Simulation summary

crystal	space group	case	method	formation enthalpy [eV]
NiPdTe	Pnma	neutral Ni vacancy, Ni-rich	r2SCAN meta-GGA	-0.06
tetragonal lanthanum gold antimonide LaAuSb₂	#129	neutral Vac_La center, μ_La at the La-rich limit	r2SCAN meta-GGA	4.89
tetragonal hafnium zirconium nitride Hf₂ZrN₄	#122	neutral Vac_N center, μ_N at the N-rich limit	r2SCAN meta-GGA	2.98
tetragonal scandium tantalum germanide ScTaGe	#129	neutral Vac_Ta center, μ_Ta at the Ta-rich limit	r2SCAN meta-GGA	2.06
Ga4Al2O9	C2/m	neutral O vacancy, O-rich	r2SCAN meta-GGA	4.33
Mo2Cr3C2	C2/m	neutral C vacancy, C-rich	r2SCAN meta-GGA	1.29
SrGeO3	Pm-3m	neutral O vacancy, O-rich	r2SCAN meta-GGA	3.39
Cu2HgSiSeS3	Cm	neutral Cu vacancy, Cu-rich	r2SCAN meta-GGA	0.44
tetragonal Ti₄ON	#109	neutral Vac_N center, μ_N at the N-rich limit	r2SCAN meta-GGA	4.04
Zr3TaN2	Cmcm	neutral N vacancy, N-rich	r2SCAN meta-GGA	3.64
orthorhombic rubidium holmium cadmium selenide RbHoCdSe₃	#63	neutral Vac_Cd center, μ_Cd at the Cd-rich limit	r2SCAN+rVV10	2.90
monoclinic barium calcium iron nitride BaCaFeN₂	#12	neutral Vac_Fe center, μ_Fe at the Fe-rich limit	r2SCAN meta-GGA	1.96
tetragonal lanthanum zinc selenide La₄ZnSe₃	#139	neutral Vac_Se center, μ_Se at the Se-rich limit	r2SCAN+rVV10	5.17
cubic zinc nickel sulfide ZnNi₂S₄	#227	neutral Vac_Zn center, μ_Zn at the Zn-rich limit	r2SCAN meta-GGA	2.32
scheelite-type zirconium germanate	-	neutral Vac_O center, μ_O at the O-rich limit	r2SCAN meta-GGA	4.40
orthorhombic calcium niobium oxide CaNb₈O₁₄	#55	neutral Vac_O center, μ_O at the O-rich limit	r2SCAN meta-GGA	4.94
monoclinic Mn₆Au(P₃O₁₀)(P₂O₇)₂	#11	neutral Vac_O center, μ_O at the O-rich limit	r2SCAN+U	2.13
orthorhombic Cs₃Y₃HgCd₂Se₉	#63	neutral Vac_Se center, μ_Se at the Se-rich limit	r2SCAN+rVV10	1.95
rhombohedral ZnInAsSe	#160	neutral Vac_In center, μ_In at the In-rich limit	r2SCAN+rVV10	3.47
rhombohedral Cu₃TaTeS₃	#160	neutral Vac_Te center, μ_Te at the Te-rich limit	HSE06 hybrid DFT	3.44
rhombohedral bismuth indium selenide Bi₃InSe₆	#160	neutral Vac_Se center, μ_Se at the Se-rich limit	r2SCAN+rVV10	1.84
tetragonal silver zinc aluminum telluride AgZn₂AlTe₄	#121	neutral Vac_Te center, μ_Te at the Te-rich limit	r2SCAN+rVV10	2.87
orthorhombic Cu₂ZnSiSe₄ (copper zinc silicon selenide)	#31	neutral Vac_Se center, μ_Se at the Se-rich limit	r2SCAN meta-GGA	2.68
monoclinic Ba₅Si₈O₂₁	#15	neutral Vac_O center, μ_O at the O-rich limit	r2SCAN meta-GGA	5.33
hexagonal gallium aluminum selenide Ga₃AlSe₄	#186	neutral Vac_Se center, μ_Se at the Se-rich limit	r2SCAN+D4	3.17
monoclinic scandium hafnium nitride ScHf₆N	#15	neutral Vac_Sc center, μ_Sc at the Sc-rich limit	r2SCAN meta-GGA	3.10
orthorhombic calcium lead aluminum oxide CaPbAl₄O₈	#44	neutral Vac_Al center, μ_Al at the Al-rich limit	r2SCAN meta-GGA	11.40
orthorhombic palladium tin antimonide Pd₄SnSb	#62	neutral Vac_Sb center, μ_Sb at the Sb-rich limit	r2SCAN meta-GGA	1.44
MnPt5Sb	P4/mmm	neutral Mn vacancy, Mn-rich	r2SCAN meta-GGA	2.96
PtAu	R-3m	neutral Au vacancy, Au-rich	r2SCAN meta-GGA	0.54
Ca3SnTe4	R-3m	neutral Sn vacancy, Sn-rich	r2SCAN meta-GGA	1.16
chalcopyrite silver gallium selenide	-	neutral Vac_Se center, μ_Se at the Se-rich limit	r2SCAN meta-GGA	2.54